Calculated properties

At the LAK on r2SCAN geometries level, an O atom (bonded to 3 In; to 4 In without the defect; 2.78 Å from the defect) at interstitial H (charge -1; as a hydroxyl; nearest metals Ga at 2.3 Å, Ga at 2.5 Å, Zn at 2.8 Å, In at 2.9 Å and In at 3.0 Å) in a-InGaZnO4 (remark: such values missed their lab check; a learned potential made the glass; it may ionize in a larger cell; metals trap two of the electrons, and in HSE06 such forms are almost never as stable as charge +1; includes a lasting rearrangement of the glass) shows a ¹⁷O quadrupolar coupling constant C_Q of 3.81 MHz.